Simulation summary

NbVAu2 in P4/mmm, -0.75% biaxial strain in the (110) plane by optPBE-vdW -> frequency of the lowest Γ-point optical mode (negative values denote imaginary frequencies) 73.65 cm^-1
NaGaGeO4 in I-4 by GGA-PBEsol (remark: without LO-TO splitting) -> highest-frequency Γ mode without LO–TO splitting 814 cm^-1
MgZr2Au in P4mm by r²SCAN -> formation energy per atom -0.35 eV/atom
Sr2Ca2Zn2Bi3As in Cm by HISS -> calculated energy band gap 0.87 eV
Ta3NbMo2 in P4/mmm by r²SCAN -> bulk resistivity at room temperature 13.7 μΩ-cm
ScCuSi in P63/mmc, -0.8% biaxial strain in the (0001) plane by r²SCAN (remark: without LO-TO splitting) -> highest-frequency Γ mode without LO–TO splitting 375 cm^-1
Ta4CuGa in I422 by TPSS -> density of electronic states g(E) within roughly 0.2 eV on either side of the Fermi level 0.667 states/eV per atom
HgMoO4 in C2/c, +1.6% uniaxial strain along [100] by r²SCAN -> strain energy Es 1.618 meV atom⁻¹, uniaxial stress (+ tensile, − compressive) 2.412 GPa
Al3AsSb2 in Pmm2 by PET-OMat-S+D3(BJ) (machine-learned potential) -> G_VRH 31.26 GPa, Hill-averaged Young's modulus 79.86 GPa, Poisson's ratio νH in the Hill approximation 0.278, empirical-model Hv 4.720 GPa, longitudinal acoustic velocity (polycrystalline average) 4.967 km s⁻¹, shear sound speed (polycrystalline) 2.757 km s⁻¹
Mg2Si2PSbAs2 in C2, +3% biaxial strain in the (001) plane by DD-RSH-CAM -> calculated minimum vertical band gap 1.568 eV
CsBe4P3 in P4/mmm, at 4 GPa by HSE -> calculated minimum vertical band gap 1.400 eV
GeSi7 in P-4m2, -1.5% uniaxial strain along [001] by GGA-PBEsol -> calculated minimum vertical band gap 0.370 eV
CuRhPt4Al6 in I4/mmm by rev-vdW-DF2 -> density of electronic states g(E) within roughly 0.4 eV on either side of the Fermi level 0.326 states/eV per atom
LaAu4 in I4/mmm by HSE -> formation energy per atom -0.58 eV/atom
ZnVF6 in R-3m by r²SCAN -> ρ 4.444 g/cm^3, mean NN distance 1.895 Å, unit-cell parameter a 6.595 Å, cell parameter along the c axis 6.853 Å, average distance from the Zn site to its 12 nearest neighbors 2.550 Å
Hf3ZrNb2N6 in P-6m2 by r²SCAN -> phonon-induced electrical resistivity parallel to the basal plane at 300 K 94.01 μΩ-cm, c-axis ρe-ph at 300 K 31.60 μΩ-cm, EPC constant λ 0.604, electron mean free path at 300 K 3.079 nm
MgHfIr2 in Fm-3m by r²SCAN+rVV10 -> density of electronic states g(E) within roughly 0.2 eV on either side of the Fermi level 0.064 states/eV per atom
MgTi5 in P-6m2, at 5 GPa by HSE -> frequency of the lowest Γ-point optical mode (negative values denote imaginary frequencies) 55.99 cm^-1
CsIrS2 in R3m by PET-OMAD-S (machine-learned potential) -> frequency of the lowest Γ-point optical mode (negative values denote imaginary frequencies) 66.68 cm^-1, mean phonon thermal conductivity κph at a temperature of 300 K 8.812 W/m·K, in-plane (⊥ c) lattice thermal conductivity at 300 K 12.03 W/m·K, c-axis κ_lat at 300 K 2.369 W/m·K, isotopically pure lattice thermal conductivity κ_pure at 300 K, averaged over x, y and z 8.932 W/m·K
CuScSe2 in I-42d by HSE -> formation energy per atom -1.19 eV/atom
FeNi2Te4 in C2/m by r²SCAN -> volume per atom 19.9 A^3/atom
HfSSe in P3m1, -1.5% biaxial strain in the (0001) plane by evGW@r²SCAN -> calculated energy band gap 1.66 eV
MgMoO4 in Cmcm by PET-OMAD-S (machine-learned potential) (remark: without LO-TO splitting) -> highest-frequency Γ mode without LO–TO splitting 945 cm^-1
Gd3YO4F4 in Cm by GGA-PBEsol -> bulk modulus B 139 GPa
Ta3Mo5 in Im-3m by PET-OMat-S (machine-learned potential) -> longitudinal acoustic velocity (polycrystalline average) 5.098 km s⁻¹, shear sound speed (polycrystalline) 2.455 km s⁻¹, Debye characteristic temperature from elastic data 322.2 K
AgCuAl2 in I-4m2 by PET-OMat-S (machine-learned potential) -> frequency of the lowest Γ-point optical mode (negative values denote imaginary frequencies) 106.0 cm^-1
Be3MgS3Se in P3m1 by SevenNet-0+D3(BJ) (machine-learned potential) -> elastic stiffness constant C44 23.73 GPa, Poisson's ratio νH in the Hill approximation 0.311, longitudinal acoustic velocity (polycrystalline average) 6.410 km s⁻¹, shear sound speed (polycrystalline) 3.357 km s⁻¹, Debye characteristic temperature from elastic data 439.5 K
CaMg2CdO4 in Cmmm, +1.5% biaxial strain in the (001) plane by r²SCAN -> strain energy Es 4.596 meV atom⁻¹, avg. in-plane stress (+ = tension) 4.131 GPa
CaAl2Se4 in I422 by HSE06+BSE -> n_BSE(589 nm) 2.586
CsSrBiBr6 in P312, +1.6% biaxial strain in the (11-20) plane by r²SCAN+D4 -> average electronic part of the relative permittivity 2.860, n_avg (long-wavelength limit, mean over directions) 1.691
BiGaTe3 in Cmc21 by r²SCAN+rVV10 (remark: doubtful) -> effective mass of electrons 0.30 m0
ScIn2N3 in Cmc21 by GGA-PBEsol -> effective mass of electrons 0.21 m0